DFT results

formula & symmetry & system & method & remark & result \\
\hline
diamond-cubic germanium & Fd$\bar{3}$m, #227 & substitutional In impurity next to a substitutional S impurity, at the measured lattice, charge +1, atom: S with 3 Ge at 2.46 to 2.47 Å and 1 In at 2.68 Å, part of the defect & r2SCAN ΔSCF & such values missed their lab check, which had only other elements; one k-point can split like atoms by about 0.3 eV; less sure, as charge may have moved towards the hole & ΔE$_{B}$(S 2p) relative to S_Ge (q = 0) 0.82 eV; final-state relaxation contribution to the S 2p BE shift (reference: S on the Ge sublattice at charge 0) -0.03 eV \\
ZB gallium arsenide & - & S substituting for As next to Zn substituting for Ga, charge 0, atom: S with 3 Ga at 2.44 Å and 1 Zn at 2.50 Å, part of the defect & PBEsol ΔSCF on r2SCAN geometries & such values missed their lab check, which had only other elements; one k-point can split like atoms by about 0.3 eV & ΔE$_{B}$(S 2p) relative to S_As (q = +1) -0.34 eV \\